Simulation summary

clean rutile GeO2(110) surface, recoil ejection of Ge from the surface, outward normal impulse on the germanium atom, bound to the surface via 6 oxygen neighbors and recessed 1.09 Å from the highest atom, 1.07 nm² simulation cell at 0 K
functional: RPBE on r2SCAN geometries
remark: not checked against measurements
unrelaxed removal energy of neutral Ge (all atoms fixed): 13.74 eV

(101)-oriented alpha-cristobalite SiO2 with a silanol number of 4.9 OH/nm2 (all single silanols), reaction O-H* + SiMe2(OMe)2 → O-SiMe2(OMe)* + MeOH (first ligand exchange), lateral cell size 1.63 nm²
functional: r2SCAN+rVV10
energy of the slab's highest occupied state with respect to vacuum after reaction and desorption of any gaseous byproduct: -7.23 eV
energy of the slab's lowest unoccupied state relative to the vacuum level after reaction and removal of any gas-phase product: -1.12 eV
change in outward dipole moment per cell from the pre-reaction to the post-reaction surface (any gaseous product removed): 0.43 e Å

reaction C6H6* → cyclo[CCHCHCHCHCH]* + H* on Si-terminated tetragonal WSi2(112) precovered with 14.5 Si per nm², lateral cell area: 1.24 nm²
functional: r2SCAN+rVV10//rev-vdW-DF2
remark: the same calculation in rev-vdW-DF2 missed its lab check on clean surfaces' barriers; the surface itself rearranges; the layer rearranges into a lower form than its reference; the search may have missed a lower arrangement of the layer
reverse barrier referenced to the products adsorbed separately: 1.80 eV

perovskite BaTiO3/BaSnO3 (001) superlattice, 1 and 1 cation planes in turn, stress-free, space group Amm2, pseudocubic axes a ≤ b
functional: PBEsol
remark: not checked against measurements
cell length a: 4.088 Å
unit-cell dimension b: 4.088 Å
unit cell parameter c: 4.018 Å
volume per formula unit: 67.15 Å3
average cation–anion–cation bond angle between linked octahedra: 175.0 deg
largest cell-angle deviation Δθ_max from 90°: 0.2 deg

monoclinic zirconium oxide (P21/c, #14), Zr-site Os (Os_Zr), charge +2, spin 1, about C1 symmetry, nucleus: Zr with 7 O at 2.04 to 2.27 Å, 3.46 Å from the atom with the most spin
functional: DD-PBE0 on HSE06 geometries
remark: hardly checked against measurements for such a metal; the isotropic part is numerically unsure by about 3 MHz; the isotropic part lacks core polarization
⁹¹Zr isotropic hyperfine coupling constant: -6.47 MHz

gaseous CHF=CF, name: 1,2-difluorovinyl radical
functional: binary-encounter-Bethe (BEB) theory on G0W0 levels//ωB97X-D3(BJ)
remark: not checked against measurements
position of the maximum in the electron ionisation cross-section: 100 eV

the gas-phase abstraction Ir(Me-amd)(CO)2 + H → Ir(CH3NC(CH3)NCH2)(CO)2 + H2, Me-amd: N,N'-dimethylacetamidinate
functional: PBE0-D3(BJ)//ωB97X-D3(BJ)
remark: the same calculation in ωB97M-V missed its lab check on activation energies
enthalpic barrier at 298 K from infinitely separated reactants along the doublet reaction path: -2.0 kJ/mol

amorphous Al2SiO5 network, reaction Al-O + H2 → Al-H + H-O of one molecule with one Al-O bond, at one representative 1.87 Å Al–O bond, attacked Al coordinated by 5 O, leaving O by 4 Al at 84°, 123° and 138° to that bond
functional: r2SCAN+rVV10
remark: barely checked against measurements; a learned potential made the glass; probably about 0.2 eV too low, to judge by coupled cluster on molecules; the search is unsure in glasses with a metal
reaction barrier measured from the free molecule and the empty glass: 2.78 eV
Ea (from the molecule's lowest state next to the bond): 2.55 eV